Computed values

Within r²SCAN, BaCrO4 (barium chromate) (No. 88) (at 10 GPa) is found to have a conduction-band effective mass of 3.43 m0.

Zr3TiS8 (P-43m) was studied in LAK (remark: doubtful), where its conduction-band effective mass equals 1.03 m0.

Measurements on SiO2 (amorphous) find an electron mass of 0.5 m_e (film, tunnelling effective mass, thermally grown thin oxide, Fowler-Nordheim tunnelling). Within r²SCAN, SiO2 (silica) (No. 40) is found to have a conduction-band effective mass of 0.56 m0.

Within r²SCAN+D3(BJ), C6H6N2O4S (No. 9) (shear strain of +1.5% between the [001] and [010] directions) (remark: doubtful) is found to have a conduction-band effective mass of 5.46 m0.

NbLaBa2O6 (No. 12) (shear strain of +4.5% between the [010] and [100] directions) was studied in r²SCAN (remark: doubtful), where its conduction-band effective mass equals 0.84 m0.

C3I3N3 (R-3c) (at 1.5 GPa) was studied in r²SCAN+rVV10, where its conduction-band effective mass equals 0.99 m0.

C2P2Te3 (No. 62) was studied in r²SCAN, where its conduction-band effective mass equals 0.39 m0.

Within HSE06+D3, As2SO2 (No. 5) (ε_biax = +4.5% in the (001) plane, all other strains zero) is found to have a conduction-band effective mass of 0.90 m0.

Within LDA, Bi2Ag2O2SSe (No. 99) is found to have a conduction-band effective mass of 0.20 m0.

As measured, unstrained TiO2 (anatase, I41/amd) has an electron mass of 1 m_e (approximate). anatase titanium dioxide (shear strain of +2.25% between the [001] and [110] directions) was studied in HSE06, where its conduction-band effective mass equals 0.61 m0.

Ti2CaO5 (No. 2) was studied in PBEsol (remark: doubtful), where its conduction-band effective mass equals 1.31 m0.

Within GLLB-SC, SnTeS4 (P2/m) (+4.5% shear strain between [100] and [010]) is found to have a conduction-band effective mass of 0.50 m0.

Within HSEsol, HgZn3Se4 (P-4m2) is found to have a conduction-band effective mass of 0.10 m0.

Within rev-vdW-DF2, TaLiI6 (No. 12) (remark: doubtful) is found to have a conduction-band effective mass of 0.89 m0.

C6H10Se6 (C2) (at 6 GPa) was studied in PBEsol+D3, where its conduction-band effective mass equals 1.07 m0.

P2S3 (diphosphorus trisulfide) (No. 62) was studied in rev-vdW-DF2, where its conduction-band effective mass equals 0.34 m0.